Calculated properties

| formula | symmetry | theory | crystal density [g cm⁻³] | energy relative to the most stable decomposition products [meV per atom] | E_coh [eV atom⁻¹] | measured |
|---|---|---|---|---|---|---|
| lead metasilicate | Pcca | r2SCAN meta-GGA | 6.85 | 78 | 5.49 | PbSiO3 (alamosite, P2/c): density = 6.5 g/cm³ |